According to DFT (r2SCAN), ZrTcBN (Cmcm) has a modulus of rigidity (G) of 147 GPa and an E of 377 GPa.
At the r²SCAN+U level, the magnesium manganese vanadium oxide MgMnVO4 (Imma) shows a modulus of rigidity (G) of 64 GPa and an E of 170 GPa.
At the DFT (r2SCAN) level, B20 MnGe shows a modulus of rigidity (G) of 57 GPa and an E of 138 GPa.
According to DFT (r2SCAN), the Mn-Fe-Pd compound Mn3Fe4Pd (P4mm) has a modulus of rigidity (G) of 53 GPa and an E of 137 GPa.
According to DFT (r2SCAN), the Cr-Zn compound Cr2Zn (P-3m1) has a modulus of rigidity (G) of 46 GPa and an E of 115 GPa.
According to DFT-PBEsol, the nickel palladium hydride Ni2Pd2H (P4/mmm) has a modulus of rigidity (G) of 71 GPa and an E of 190 GPa.
According to r²SCAN+rVV10, Na4MgWO6 (C2/c) has a modulus of rigidity (G) of 66 GPa and an E of 162 GPa.
According to r²SCAN+rVV10, the palladium mercury telluride Pd4Hg5Te (P-4m2) has a modulus of rigidity (G) of 12 GPa and an E of 35 GPa.
At the r²SCAN+U level, the manganese osmium oxide Mn2Os2O7 (I4122) shows a modulus of rigidity (G) of 89 GPa and an E of 227 GPa.
According to DFT (r2SCAN), rock-salt ThN (Fm-3m) has a modulus of rigidity (G) of 91 GPa and an E of 236 GPa.
According to DFT (r2SCAN), PrMn2GeSi (I4mm) has a modulus of rigidity (G) of 63 GPa and an E of 151 GPa.
At the DFT (r2SCAN) level, the La-Rh-Zn compound La3Rh4Zn4 (Immm) shows a modulus of rigidity (G) of 22 GPa and an E of 61 GPa.
At the DFT (r2SCAN) level, KCN (P1) shows a modulus of rigidity (G) of 9 GPa and an E of 25 GPa.
According to DFT (r2SCAN), the niobium nitride Nb2N3 (P-4m2) has a modulus of rigidity (G) of 174 GPa and an E of 444 GPa.
According to r²SCAN+rVV10, the cadmium arsenide CdAs2 (I4122) has a modulus of rigidity (G) of 22 GPa and an E of 57 GPa.
According to DFT (r2SCAN), the tantalum iridium silicide TaIrSi (Pnma) has a modulus of rigidity (G) of 139 GPa and an E of 358 GPa.